DFT results

| Formula | Symmetry | Method | Calculated band gap [eV] |
|---|---|---|---|
| Na2Ni2TiS4 | C2/m | HSE06 | 0.9 |